First-principles data

## BaCa2LaAg4 [R-3m], neutral La-on-Ca antisite, 32-atom cell, from the pure elements
PBEsol results
formation enthalpy: 0.27 eV

## ordered Sn₀.₅Si₂Ge₁.₅C [Cm], neutral C self-interstitial, 30-atom cell, from the pure elements
r²SCAN results
formation enthalpy: 1.09 eV

## ZrPtSe₂Te₂ [P-3m1], neutral H interstitial defect, 24-atom cell, from the pure elements
r2SCAN+D3(BJ) results
formation enthalpy: 0.90 eV

## Pd₃ZnO₆ [Cmmm], neutral Pd-site vacancy (4-fold site), 40-atom cell, from the pure elements
SOGGA11 results
remark: doubtful: it includes the strain energy of another functional's geometry
formation enthalpy: 2.32 eV

## Sr₂Ir₃Rh [R-3m], neutral Sr-site vacancy, 24-atom cell, from the pure elements
PET-OMat-S (machine-learned potential) results
formation enthalpy: 2.94 eV

## In7N2P2Sb3 [R3m], neutral In vacancy (site 5 of 7), 42-atom cell, from the pure elements
PBEsol results
formation enthalpy: 1.26 eV

## FeAs2O [Pmc21], neutral O interstitial, 32-atom cell, from the pure elements
r2SCAN+rVV10 results
formation enthalpy: -1.96 eV

## LuNbN2 [P63/mmc], neutral Nb vacancy, 32-atom cell, from the pure elements
PET-MAD-S 1.6 (machine-learned potential) results
formation enthalpy: 4.78 eV

## Pb₆SnSSe₆ [Cm], neutral Pb-site vacancy (site 4 of 6), 42-atom cell, from the pure elements
LDA results
remark: doubtful: it includes the strain energy of another functional's geometry
formation enthalpy: 2.27 eV

## MgH₄O₂Br₂ [C2/m], neutral Ar interstitial defect, 27-atom cell, from the pure elements
AM05 results
remark: doubtful: it includes the strain energy of another functional's geometry
formation enthalpy: 1.06 eV

## ordered Zr₀.₅Ti₀.₅SeTe, neutral Te on the Se site in a sheet, 36-atom cell, from the pure elements
r²SCAN results
formation enthalpy: 0.75 eV

## Ba₃ScZr₂O₉ [P-3m1], neutral Ba on the Zr site, 30-atom cell, from the pure elements
MS-B86bl results
remark: doubtful: it includes the strain energy of another functional's geometry
formation enthalpy: 7.59 eV

## LiYF₄ [I4₁/a], neutral Li on the Y site, 24-atom cell, from the pure elements
HSE06 results
remark: doubtful: the cell, or its vacuum, may be too small for this result
formation enthalpy: 13.84 eV

## Zr₂TiS₆ [P-3m1], neutral Cu interstitial defect, 36-atom cell, from the pure elements
r2SCAN+D3(BJ) results
formation enthalpy: 0.08 eV

## MgZr₃Ti₂ [P4/mmm], neutral Ti-site vacancy, 24-atom cell, from the pure elements
r²SCAN results
formation enthalpy: 2.12 eV

## NaNbS6 [Cc], neutral He interstitial, 32-atom cell, from the pure elements
PBEsol results
formation enthalpy: 0.27 eV

## ordered Ge₀.₆Si₀.₄ [Imm2], neutral Si self-interstitial, 30-atom cell, Ge-rich
PBEsol results
remark: doubtful
formation enthalpy: 3.32 eV

## ScZrPSe [R3m], neutral Se vacancy, 52-atom cell, from the pure elements
r2SCAN+D3(BJ) results
formation enthalpy: 4.49 eV

## Nb₃Zn [Pm-3n], neutral C interstitial defect, 32-atom cell, Zn-rich
MACE-MPA-0 (machine-learned potential) results
formation enthalpy: 0.82 eV

## Ti₃Ag₃S₈ [R-3m], neutral S-site vacancy (next to 2 Ag and 2 Ti), 28-atom cell, from the pure elements
MACE-MPA-0 (machine-learned potential) results
formation enthalpy: 0.65 eV

## Ca₂RhZn₃ [R-3m], neutral Zn-site vacancy, 24-atom cell, from the pure elements
LDA results
remark: doubtful: it includes the strain energy of another functional's geometry
formation enthalpy: 1.44 eV

## Cd2Zn4S3Se3 [P3m1], neutral Zn-on-Se antisite (site 1 of 3), 48-atom cell, from the pure elements
r²SCAN results
formation enthalpy: 4.61 eV

## Ba3Ca [P4/mmm], neutral Ne interstitial, 32-atom cell, Ca-rich
r²SCAN results
formation enthalpy: 0.92 eV

## Ba₂AuIn₄Ge₃ [P-4m2], neutral Ba-site vacancy, 30-atom cell, from the pure elements
r²SCAN results
formation enthalpy: 2.93 eV

## Si5C [P2/m], neutral Si vacancy (site 3 of 5), 24-atom cell, Si-rich
TM results
remark: doubtful: it includes the strain energy of another functional's geometry
formation enthalpy: 1.45 eV

## RuRh₂NiAl₄ [Amm2], neutral Al-site vacancy (site 1 of 2), 32-atom cell, from the pure elements
HSE06 results
remark: doubtful: it includes the strain energy of another functional's geometry
formation enthalpy: 3.08 eV

## Ag4CuAl3 [P2/m], neutral Al vacancy (next to 8 Ag and 4 Al), 32-atom cell, from the pure elements
PBEsol results
formation enthalpy: 0.55 eV

## Tl2PbZrS4 [C2/c], neutral Tl-on-Zr antisite, 32-atom cell, from the pure elements
r²SCAN results
formation enthalpy: 5.89 eV

## Mo2STe3 [P3m1], neutral Te vacancy (site 2 of 3), 24-atom cell, from the pure elements
MS-B86bl results
remark: doubtful: it includes the strain energy of another functional's geometry
formation enthalpy: 2.36 eV

## YSc₄AlN₆ [Pm], neutral Al on the Sc site (site 2 of 4), 24-atom cell, from the pure elements
PBEsol results
formation enthalpy: 2.03 eV

## ordered CdS₀.₁₂₅Te₀.₈₇₅ [Amm2], neutral S on the Te site (site 2 of 4), 32-atom cell, from the pure elements
PBEsol results
formation enthalpy: -0.14 eV

## GaAl6P6As [R3m], neutral P vacancy (site 2 of 6), 42-atom cell, from the pure elements
SOGGA results
formation enthalpy: 3.44 eV